Calculated properties

According to DFT-LDA, Heusler MgNi2In in Fm-3m has a density of states within about 0.2 eV of the Fermi level of 0.589 states/eV per atom and a mean Fermi velocity of 5.811 10⁵ m/s.

According to optB88-vdW, Cu1 Ir1 Mo6 in P4/mmm has a density of states within about 0.2 eV of the Fermi level of 0.787 states/eV per atom.

At the r2SCAN+rVV10 level, Cu3Au-type TiIr₃ (at 20 GPa) shows a density of states within about 0.2 eV of the Fermi level of 0.588 states/eV per atom and a mean Fermi velocity of 5.297 10⁵ m/s.

At the DFT-LDA level, C1 Ge2 Sn1 in R3m ((0001) plane strained biaxially by +2%) shows a density of states within about 0.2 eV of the Fermi level of 0.068 states/eV per atom.

According to r²SCAN, Sc2NO in R-3m has a density of states within about 0.2 eV of the Fermi level of 0.272 states/eV per atom, a mean Fermi velocity of 6.639 10⁵ m/s, a Drude plasma energy (mean over directions) of 5.749 eV, a Drude plasma energy (in the basal plane) of 6.047 eV, a Drude plasma energy (along c) of 5.103 eV and a resistivity times mean free path, ρλ (mean over directions) of 10.95 10⁻¹⁶ Ω m².

According to r²SCAN, Ca2 Co1 La4 Ni3 in Cm ((001) plane strained biaxially by +1%) has a density of states within about 0.2 eV of the Fermi level of 0.813 states/eV per atom, an energy relative to the unstrained cell of 1.218 meV/atom and a mean in-plane stress, positive in tension of 0.731 GPa.

According to MN15-L, Cu4InSn in F-43m has a density of states within about 0.2 eV of the Fermi level of 0.230 states/eV per atom.

According to HSE, Hf1 P1 Si1 Zr1 in R3m has a density of states within about 0.2 eV of the Fermi level of 0.519 states/eV per atom and a mean Fermi velocity of 3.781 10⁵ m/s.

According to r²SCAN, LuSc3In4 in I4/mmm has a density of states within about 0.2 eV of the Fermi level of 0.786 states/eV per atom.

At the GGA-PBEsol level, Al1 Bi2 Ga2 Sb5 in R3m (using the In₂Ga₂AlSb₅ cell parameters) shows a density of states within about 0.2 eV of the Fermi level of 0.411 states/eV per atom.

At the DFT-LDA level, L12 Pt3Pb in Pm-3m shows a density of states within about 0.2 eV of the Fermi level of 0.304 states/eV per atom and a mean Fermi velocity of 2.902 10⁵ m/s.

At the DFT-LDA level, C3 Cd3 Se1 in P-6m2 shows a density of states within about 0.2 eV of the Fermi level of 0.288 states/eV per atom.

At the WC level, Sn1 V1 in P6/mmm shows a density of states within about 0.2 eV of the Fermi level of 0.868 states/eV per atom.

According to WC, Al1 Cu1 Ni1 Zr1 in P-6m2 has a density of states within about 0.2 eV of the Fermi level of 0.624 states/eV per atom and an energy relative to the F-43m structure of 8.99 meV/atom.

At the MS0 level, C40 VSi₂ in P6₂22 ((11-20) plane strained biaxially by -1%) shows a density of states within about 0.2 eV of the Fermi level of 0.509 states/eV per atom, an energy relative to the unstrained cell of 3.712 meV/atom and a mean in-plane stress, positive in tension of -5.163 GPa.

According to DFT-LDA, Al1 Ta2 in P6₃/mmc has a density of states within about 0.2 eV of the Fermi level of 0.649 states/eV per atom.

At the LAK level, vulcanite CuTe (remark: doubtful) shows a density of states within about 0.2 eV of the Fermi level of 0.319 states/eV per atom.

At the HISS+SOC level, Co1 P2 Ru1 Sc1 in I-4m2 shows a density of states within about 0.2 eV of the Fermi level of 0.252 states/eV per atom.

At the SOGGA level, Co1 Nb1 P1 in P-62m shows a density of states within about 0.2 eV of the Fermi level of 0.792 states/eV per atom.

At the mBEEF level, Pt1 Te2 Ti6 in P-62m shows a density of states within about 0.2 eV of the Fermi level of 0.615 states/eV per atom.

According to DFT-LDA, Pd1 Zn2 Zr3 in P4mm has a density of states within about 0.2 eV of the Fermi level of 0.731 states/eV per atom.

At the HSE level, B4 Ba2 Co1 Ir2 Rh1 in C222 shows a density of states within about 0.2 eV of the Fermi level of 0.143 states/eV per atom.

According to GGA-PBEsol, Fe4 Hf1 Pd1 in F-43m (under +4.5% shear between [110] and [001]) has a density of states within about 0.2 eV of the Fermi level of 0.985 states/eV per atom, a spin polarisation near the Fermi level of -20.54 %, a largest spin moment on one atom of 2.029 μB, an energy relative to the unstrained cell of 8.920 meV/atom and a shear stress of 5.006 GPa.

According to LAK, S1 Y2 in P4/nmm (using the Sc₂S cell parameters) has a density of states within about 0.2 eV of the Fermi level of 0.426 states/eV per atom.